{"compound": "Eu4Sb2O", "space_group": "I4/mmm, tetragonal", "method": "PBEsol+SOC", "largest local spin magnetic moment μ_spin [Bohr magnetons]": 6.594, "largest absolute orbital contribution to an atom's magnetic moment [Bohr magnetons]": 0.288}
{"compound": "LaY2B6", "space_group": "R-3m", "system": "+3% biaxial strain in the (0001) plane", "method": "DFT (PBEsol)", "D(E) averaged from about 0.2 eV below to about 0.2 eV above EF [states/eV per atom]": 0.417, "E_strain [meV/atom]": 14.31, "average in-plane stress (tensile positive) [GPa]": 5.376}
{"compound": "BaCr2O5", "space_group": "Pmmn, orthorhombic", "system": "under uniaxial strain of +4.5% in the [001] direction", "method": "DFT (LDA)", "largest local spin magnetic moment μ_spin [Bohr magnetons]": 1.719}
{"compound": "In4Ga2Te3Se3", "space_group": "P3m1, trigonal", "system": "at p = 4 GPa", "method": "rev-vdW-DF2", "calculated energy gap [eV]": 0.24}
{"compound": "Ge3Si2C", "space_group": "Cm, monoclinic", "system": "+2% (001) biaxial strain", "method": "GFN1-xTB (tight binding)", "volume [Å³/atom]": 19.2}
{"compound": "Y3Sc3C2", "space_group": "C2/m", "system": "C2/m order with 50% unlike pairs", "method": "DFT (PBEsol)", "volume [Å³/atom]": 21.8}
{"compound": "Au2GeSe3", "space_group": "Cmc21, orthorhombic", "system": "-1.5% (100) biaxial strain", "method": "rev-vdW-DF2", "volume [Å³/atom]": 25.5}
{"compound": "FePd4Au", "space_group": "Pmmm, orthorhombic", "system": "up-up-down-down spin configuration", "method": "DFT (PBEsol)", "net spin moment [Bohr magnetons per atom]": 0.00}